CuAg3 (11-20) surface (P-6m2), slab thickness = 7.0 Å
functional: GGA-PBEsol
remark: doubtful: the cells may differ in a second way, such as a distortion that only some of them made, so their differences needn't come from the stated change
electron work function: 4.4 eV

GaScY, (100) thin film, approximately 8 Å thick, indexed in the ordered unit cell, with In on the outermost Ga sites
functional: SG4
electron work function: 4.0 eV